Formula & Symmetry & Case & Theory & Work function [eV] & experiment \\
\hline
Zr4AlN2 & Cmcm & (130) surface & PBEsol & 3.67 & - \\
ζ-Fe2N-type W2C & - & (111) face & PBEsol & 4.29 & W2C (phase not stated): work function 4.58 eV (thermionic emission) \\